| crystal | symmetry | case | method | remark | result |
|---|---|---|---|---|---|
| Al5As4P | Cm | - | r²SCAN | - | direction-averaged hole mass mh (harmonic mean) 0.287 m0 |
| HfZr4O10 | I4/mmm | -2.25% biaxial strain in the (001) plane, other dimensions held | GGA-PBEsol | - | direction-averaged hole mass mh (harmonic mean) 0.724 m0; E_strain 24.77 meV/atom; direction-averaged in-plane stress σip (positive for tension) -16.58 GPa |
| LaMg2O6Ta | R-3 | -1% biaxial strain parallel to (0001) | GGA-PBEsol | doubtful | direction-averaged hole mass mh (harmonic mean) 1.696 m0 |
| MoSSe3W | Cm | - | r2SCAN+rVV10 | - | direction-averaged hole mass mh (harmonic mean) 0.806 m0 |
| Ba3ZrHf2O9 | P4/mmm | - | GGA-PBE | doubtful | direction-averaged hole mass mh (harmonic mean) 1.140 m0 |
| Ge2Si | Imma | under +1.5% shear between [001] and [100] | GGA-PBEsol | - | direction-averaged hole mass mh (harmonic mean) 0.113 m0; E_strain 1.012 meV/atom; σ_shear 0.992 GPa |
| GaIn3Se4 | P3m1 | - | PBEsol+D3(BJ) | doubtful: the gap is so narrow that the bands may be inverted | direction-averaged hole mass mh (harmonic mean) 0.094 m0 |
| InLiSeTe | I212121 | +1.5% biaxial strain parallel to (001) | LDA | - | direction-averaged hole mass mh (harmonic mean) 0.362 m0 |
| GaAlPSb | I-4m2 | - | optB88-vdW | - | direction-averaged hole mass mh (harmonic mean) 0.143 m0 |
| Bi3SbTe6 | - | sheet, biaxial strain ε∥ = +0.8% | GGA-PBEsol | doubtful | direction-averaged hole mass mh (harmonic mean) 0.468 m0 |
| HfSSe | P-3m1 | -1.5% biaxial strain parallel to (0001) | r2SCAN+rVV10 | - | direction-averaged hole mass mh (harmonic mean) 0.271 m0; E_strain 5.624 meV/atom; direction-averaged in-plane stress σip (positive for tension) -2.586 GPa |
| sodium tetrathioarsenate | P-43m | - | GGA-PBEsol | doubtful | direction-averaged hole mass mh (harmonic mean) 4.407 m0 |